Computed values

## lone Mo adatom at a step of Rh(100) whose edge runs along a close-packed row
r2SCAN+rVV10 results
remark: this method missed its lab check on metal adatoms; the program warned about an electronic state; the slab's magnetism may be an artefact
adsorption energy at the step foot, relative to the free atom (negative = bound): -5.930 eV

## lone iridium adatom at a B step on Ir(111) whose edge has nickel in every second site
DFT-PBEsol results
remark: the same calculation in r2SCAN+rVV10 missed its lab check on metal adatoms; the adatom is metastable, as it's lower once it enters or rearranges the surface; the added element's arrangement is assumed
adsorption energy at the step foot, relative to the free atom (negative = bound): -7.206 eV

## single Re adatom at an A-type step on Re(0001)
RPBE results
remark: the same calculation in r2SCAN+rVV10 missed its lab check on metal adatoms
adsorption energy at the step foot, relative to the free atom (negative = bound): -6.814 eV

## single Cu adatom at a close-packed step on Cu(100) with 50% Si in the edge row, at every other site
r2SCAN+rVV10 results
remark: this method missed its lab check on metal adatoms; the added element's arrangement is assumed
adsorption energy at the step foot, relative to the free atom (negative = bound): -3.806 eV